Simulation summary

BeCd3S2Te2 (11-20) surface [R3m, #160], 10.5 Å thick film
functional: r2SCAN+D4
remark: doubtful: it includes the strain energy of another functional's geometry
surface energy: 0.36 J/m^2

NbRhPt3 (0 0 1) surface [Cmcm, #63], 5.8 Å thick film
functional: PBEsol
surface energy: 2.71 J/m^2

MoCr (0 1 0) surface [Cmmm, #65], 6.4 Å thick film
functional: optB86b-vdW
remark: doubtful: it includes the strain energy of another functional's geometry
surface energy: 3.17 J/m^2

Y5Ir2 (0 0 1) surface [C2/c, #15], 10.6 Å thick film
functional: r2SCAN
surface energy: 1.26 J/m^2

ScAgF4 (1 1 0) surface [P21/c, #14], 9.7 Å thick film
functional: r2SCAN+D3(BJ)
remark: doubtful: it includes the strain energy of another functional's geometry
surface energy: 0.62 J/m^2

LaNi4Si2 (1 0 1) surface [I4/mcm, #140], 7.7 Å thick film
functional: LDA
remark: doubtful: it includes the strain energy of another functional's geometry
surface energy: 1.99 J/m^2

NaNdSe2 (11-20) surface [R-3m, #166], 4.2 Å thick film
functional: PBEsol
surface energy: 0.62 J/m^2

MoCr4 (1 0 0) surface [I4/m, #87], 6.5 Å thick film
functional: PET-OMat-S (machine-learned potential)
surface energy: 3.11 J/m^2

Ba2CaSeO6 (1 1 0) surface [Fm-3m, #225], 11.5 Å thick film
functional: r2SCAN
surface energy: 1.31 J/m^2

PbClBr (1 1 0) surface [Pnma, #62], 7.8 Å thick film
functional: LDA
remark: doubtful: it includes the strain energy of another functional's geometry
surface energy: 0.27 J/m^2

VMo3 (0 1 0) surface [Immm, #71], 4.4 Å thick film
functional: HSE06
remark: doubtful: it includes the strain energy of another functional's geometry
surface energy: 3.18 J/m^2

AgCuNiSn (0 1 0) surface [Ama2, #40], 13.4 Å thick film
functional: HSE06
remark: doubtful: it includes the strain energy of another functional's geometry
surface energy: 0.84 J/m^2

ScPt4Al3 (11-20) surface [R-3m, #166], 10.7 Å thick film
functional: r2SCAN
surface energy: 1.58 J/m^2

Cr2Ag2SbS6 (0 1 0) surface [C2/m, #12], 5.4 Å thick film
functional: TM
remark: doubtful: it includes the strain energy of another functional's geometry
surface energy: 0.72 J/m^2

NbIr (0 0 1) surface [P21/m, #11], 14.6 Å thick film
functional: SevenNet-l3i5 (machine-learned potential)
surface energy: 1.91 J/m^2

LaPtGa3 [I4mm], (100) surface, 8.7 Å film
functional: PBEsol
surface energy: 1.25 J/m^2